When an isolated Rh impurity in Mn2Ge (space group P63/mmc, hexagonal) is calculated with DFT (r2SCAN) (remark: it replaces Mn), the enthalpy of solution at saturation is 0.20 eV, the volume change is 1.1 Å³ per solute atom and the impurity magnetic moment is 0.1 μB.
When La6Ir3Au2(10-1) (space group C2/m, monoclinic) (outermost layer La, subsurface 2 La) is calculated with DFT (r2SCAN), the outward relaxation of surface La atoms relative to the slab center is -0.04 Å.
When the Cl_Te–Ga_Cd complex in zinc-blende CdTe is calculated with hybrid DFT (HSE06) (remark: shallow levels aren't counted), the maximum stable charge is 2 e and the lowest stable charge state q_min is 0 e.
We ran hybrid DFT (HSE06) on ordered Hg0.5Cd0.5S(110) (space group Pna21, orthorhombic) (outermost layer HgS, subsurface CdS, from the bulk band edges) and found that its EA is 4.94 eV.